orthorhombic InPd₂ (space group Pnma) was studied in RPBE (remark: not checked against measurements), where its product ρλ of resistivity and mean free path (constant mean free path, along a) equals 24.7 ×10⁻¹⁶ Ω m², its product ρλ of resistivity and mean free path (constant mean free path, along b) equals 11.8 ×10⁻¹⁶ Ω m², its product ρλ of resistivity and mean free path (constant mean free path, along c) equals 10.6 ×10⁻¹⁶ Ω m² and its product ρλ of resistivity and mean free path (constant mean free path, averaged over directions) equals 13.7 ×10⁻¹⁶ Ω m². Within r2SCAN + SOC, orthorhombic Rh₄La₃Ge₄ (space group Immm) (crystal structure from r²SCAN, cell edges a, b, c in order of increasing length) is found to have a product ρλ of resistivity and mean free path (constant mean free path, along a) of 16.7 ×10⁻¹⁶ Ω m², a product ρλ of resistivity and mean free path (constant mean free path, along b) of 20.8 ×10⁻¹⁶ Ω m², a product ρλ of resistivity and mean free path (constant mean free path, along c) of 52.0 ×10⁻¹⁶ Ω m² and a product ρλ of resistivity and mean free path (constant mean free path, from the conductivity's mean over directions) of 23.6 ×10⁻¹⁶ Ω m².